First-principles data

We ran MACE-MPA-0 (machine-learned potential) on AgTbLa2 (Imm2, No. 44) (remark: not the ground state) and found that its energy relative to the I4/mmm structure is 17.74 meV/atom.

We ran WC on PtAg3 (Pm-3m) (remark: doubtful: it includes the strain energy of another functional's geometry) and found that its energy relative to the I4/mmm structure is -5.16 meV/atom.

When CuZrMg2 (P4/mmm, No. 123) is calculated with RPA@r2SCAN, the energy relative to the I4/mmm structure is 82.50 meV/atom.

When AlZn5Ag2 (I4/mmm, No. 139) (started as I4mm) is calculated with RPA@r2SCAN, the energy relative to the I4/mmm structure is 0.27 meV/atom.

We ran PET-MAD-S 1.6 (machine-learned potential) on Bi5InSr2 (I4/mmm, No. 139) (started as Fmmm) and found that its energy relative to the I4/mmm structure is 0.00 meV/atom.

We ran RPA@r2SCAN on HgF (Fm-3m, No. 225) and found that its energy relative to the I4/mmm structure is 487.8 meV/atom.

When rock-salt SnSe (Fm-3m) is calculated with WC (remark: doubtful: it includes the strain energy of another functional's geometry), the energy relative to the I4/mmm structure is -58.23 meV/atom.

We ran RPA@r2SCAN on GaSe (F-43m) and found that its energy relative to the I4/mmm structure is 319.6 meV/atom.